compound & space group & system & method & remark & result & expt. \\
\hline
PbTiF6 & Fm-3m & -1.5% uniaxial strain along [001] & r2SCAN & - & mass density 3.837 g/cm^3; average nearest-neighbour interatomic distance 1.934 Å; smallest first-neighbour distance of fluorine 1.863 Å; distance from F to its farthest first-shell neighbor 1.872 Å; average transverse strain 0.146 % & - \\
ScIn2Al & I-4m2 & - & r2SCAN & - & mass density 5.914 g/cm^3; average nearest-neighbour interatomic distance 2.988 Å; cell length a 4.226 Å; c lattice constant 9.482 Å; average Sc-site bond length (12 nearest neighbors) 3.113 Å & - \\
Zr2VIn & P4/mmm & - & PBEsol & - & mass density 7.392 g/cm^3; average nearest-neighbour interatomic distance 2.891 Å; cell length a 3.397 Å; c lattice constant 6.778 Å; average V-site bond length (8 nearest neighbors) 2.839 Å & - \\
Sr2SeI2 & P-3m1 & - & HSE06+D3 & - & mass density 4.250 g/cm^3; average nearest-neighbour interatomic distance 3.204 Å; cell length a 4.577 Å; c lattice constant 10.94 Å; average Se-site bond length (6 nearest neighbors) 3.174 Å & - \\
CdYAuGa & F-43m & - & r2SCAN & - & mass density 9.477 g/cm^3; average nearest-neighbour interatomic distance 2.986 Å; cell length a 6.896 Å; average Cd-site bond length (8 nearest neighbors) 2.986 Å & - \\
ordered Ba0.5Sr0.5Ag2S2 & C2/m & - & HSE06 & - & mass density 5.575 g/cm^3; average nearest-neighbour interatomic distance 2.734 Å; cell length a 16.11 Å; length of lattice vector b 4.352 Å; c lattice constant 7.542 Å; lattice angle β of the conventional cell 117.9 degrees & - \\
Ag2LuGaSe4 & I-4 & - & HSE06 & - & mass density 5.859 g/cm^3; average nearest-neighbour interatomic distance 2.520 Å; cell length a 6.068 Å; c lattice constant 11.95 Å; average Lu-site bond length (4 nearest neighbors) 2.687 Å & - \\
ordered Na0.6Li0.4I & Imm2 & - & r2SCAN & - & mass density 3.494 g/cm^3; average nearest-neighbour interatomic distance 2.943 Å; cell length a 4.227 Å; length of lattice vector b 21.41 Å; c lattice constant 7.536 Å; average Na-site bond length (8 nearest neighbors) 3.499 Å & - \\
lanthanum scandate & R3c & - & r2SCAN & - & mass density 5.736 g/cm^3; average nearest-neighbour interatomic distance 2.141 Å; cell length a 5.769 Å; c lattice constant 13.97 Å; average La-site bond length (6 nearest neighbors) 2.540 Å & LaScO3 (perovskite, Pnma): density = 5.786 g/cm³ (from unit-cell volume) \\
ordered ZrPtSn0.5Si0.5 & R3m & - & r2SCAN & - & mass density 9.793 g/cm^3; average nearest-neighbour interatomic distance 2.640 Å; cell length a 4.414 Å; c lattice constant 21.68 Å; average Sn-site bond length (4 nearest neighbors) 2.745 Å & - \\
Po3TeSe8 & P2/m & - & r2SCAN+D3(BJ) & - & mass density 6.610 g/cm^3; average nearest-neighbour interatomic distance 2.855 Å; cell length a 6.965 Å; length of lattice vector b 4.024 Å; c lattice constant 12.63 Å; lattice angle β of the conventional cell 100.5 degrees & - \\
NbV5N3 & Cm & - & r2SCAN & - & mass density 6.607 g/cm^3; average nearest-neighbour interatomic distance 1.982 Å; cell length a 4.962 Å; length of lattice vector b 8.560 Å; c lattice constant 4.613 Å; lattice angle β of the conventional cell 91.65 degrees & - \\
Al7Sn3 & C2/m & - & PBEsol & - & mass density 4.614 g/cm^3; average nearest-neighbour interatomic distance 2.938 Å; cell length a 15.65 Å; length of lattice vector b 4.095 Å; c lattice constant 6.312 Å; lattice angle β of the conventional cell 104.2 degrees & - \\
CeFeCoP2 & I-4m2 & - & PBEsol & doubtful & mass density 7.396 g/cm^3; mean nearest-neighbour (NN) distance of iron for a coordination number of 4 2.188 Å; mean nearest-neighbour (NN) distance of cobalt for a coordination number of 4 2.188 Å & - \\
CoSc3N & Pm-3m & - & r2SCAN & - & mass density 4.146 g/cm^3; average nearest-neighbour interatomic distance 2.364 Å; cell length a 4.366 Å; average Co-site bond length (12 nearest neighbors) 3.087 Å & - \\
KRb2Cu3AsP & R3m & - & HSE06 & - & mass density 3.928 g/cm^3; average nearest-neighbour interatomic distance 2.747 Å; cell length a 6.035 Å; c lattice constant 20.37 Å; mean nearest-neighbour (NN) distance of phosphorus for a coordination number of 3 2.244 Å; mean nearest-neighbour (NN) distance of arsenic for a coordination number of 3 2.355 Å & - \\
lanthanum orthoantimonate & I4_1/a & - & HSE06 & - & mass density 6.284 g/cm^3; average nearest-neighbour interatomic distance 1.990 Å; cell length a 5.416 Å; c lattice constant 11.70 Å; average Sb-site bond length (4 nearest neighbors) 1.891 Å & - \\
Ta8Ag & I4/mmm & - & r2SCAN & - & mass density 15.99 g/cm^3; average nearest-neighbour interatomic distance 2.835 Å; cell length a 9.696 Å; c lattice constant 3.437 Å; average Ag-site bond length (14 nearest neighbors) 3.062 Å & - \\
CuTlSSe & I2_12_12_1 & - & r2SCAN & - & mass density 6.571 g/cm^3; average nearest-neighbour interatomic distance 2.403 Å; cell length a 5.744 Å; length of lattice vector b 5.765 Å; c lattice constant 11.57 Å; average Tl-site bond length (4 nearest neighbors) 2.661 Å & - \\
CdSnGeZnO4 & Pm & - & HSE06 & - & mass density 6.043 g/cm^3; average nearest-neighbour interatomic distance 1.999 Å; cell length a 4.809 Å; length of lattice vector b 3.173 Å; c lattice constant 7.804 Å; lattice angle β of the conventional cell 91.75 degrees & - \\
ordered BaSe0.8Te0.2 & I4/m & - & r2SCAN & - & mass density 4.915 g/cm^3; average nearest-neighbour interatomic distance 3.299 Å; cell length a 10.64 Å; c lattice constant 6.747 Å; average Ba-site bond length (6 nearest neighbors) 3.368 Å & - \\
tin dioxide & C2/m & - & HSE06 & - & mass density 5.979 g/cm^3; cell length a 5.933 Å; c lattice constant 5.575 Å; lattice angle β of the conventional cell 120.5 degrees; average Sn-site bond length (6 nearest neighbors) 2.067 Å & SnO2 (tetragonal, hexagonal or orthorhombic): density = 6.95 g/cm³ \\
LaAu4Sb & F-43m & - & PBEsol & - & mass density 13.82 g/cm^3; average nearest-neighbour interatomic distance 2.974 Å; cell length a 7.958 Å; average La-site bond length (16 nearest neighbors) 3.336 Å & - \\
ScNiAl2 & P4/mmm & - & PBEsol & - & mass density 4.267 g/cm^3; average nearest-neighbour interatomic distance 2.746 Å; mean nearest-neighbour (NN) distance of scandium for a coordination number of 8 2.779 Å; mean nearest-neighbour (NN) distance of nickel for a coordination number of 8 2.779 Å & - \\
H2ScBr5 & P1 & - & r2SCAN+D3(BJ) & - & mass density 3.616 g/cm^3; average nearest-neighbour interatomic distance 1.907 Å; cell length a 5.264 Å; length of lattice vector b 6.655 Å; c lattice constant 6.711 Å; average Sc-site bond length (4 nearest neighbors) 2.596 Å & - \\
Sc4PN3 & Pm-3m & - & r2SCAN & - & mass density 3.937 g/cm^3; average nearest-neighbour interatomic distance 2.371 Å; cell length a 4.742 Å; mean nearest-neighbour (NN) distance of nitrogen for a coordination number of 6 2.371 Å; mean nearest-neighbour (NN) distance of phosphorus for a coordination number of 6 2.371 Å & - \\
InB2NSb2 & Cm & - & r2SCAN & - & mass density 5.777 g/cm^3; average nearest-neighbour interatomic distance 2.013 Å; cell length a 12.00 Å; length of lattice vector b 2.838 Å; c lattice constant 6.757 Å; lattice angle β of the conventional cell 100.3 degrees & - \\
HfV3B8 & P6/mmm & - & r2SCAN & - & mass density 6.986 g/cm^3; average nearest-neighbour interatomic distance 1.946 Å; cell length a 3.027 Å; c lattice constant 12.52 Å; average Hf-site bond length (12 nearest neighbors) 2.482 Å & - \\
Sc2NbVO7 & Cm & - & r2SCAN & - & mass density 3.873 g/cm^3; average nearest-neighbour interatomic distance 1.904 Å; cell length a 6.398 Å; length of lattice vector b 8.921 Å; c lattice constant 5.274 Å; lattice angle β of the conventional cell 100.0 degrees & - \\
LiScIrAs & F-43m & - & r2SCAN & - & mass density 8.865 g/cm^3; average nearest-neighbour interatomic distance 2.687 Å; cell length a 6.206 Å; average As-site bond length (8 nearest neighbors) 2.687 Å & - \\
CaCu2GeS4 & I222 & - & r2SCAN & - & mass density 3.743 g/cm^3; average nearest-neighbour interatomic distance 2.316 Å; cell length a 5.883 Å; length of lattice vector b 5.885 Å; c lattice constant 9.431 Å; average Cu-site bond length (5 nearest neighbors) 2.623 Å & - \\
Zr4LiCu & Cmmm & - & r2SCAN & - & mass density 6.074 g/cm^3; average nearest-neighbour interatomic distance 2.896 Å; cell length a 4.579 Å; length of lattice vector b 11.30 Å; c lattice constant 4.600 Å; average Li-site bond length (12 nearest neighbors) 3.016 Å & - \\